tetragonal intermetallic PtCoNiAl (space group P4mm); PBE; formation enthalpy -0.33 eV per atom
SiAl2 (space group P-3m1); PBEsol; formation enthalpy 0.10 eV per atom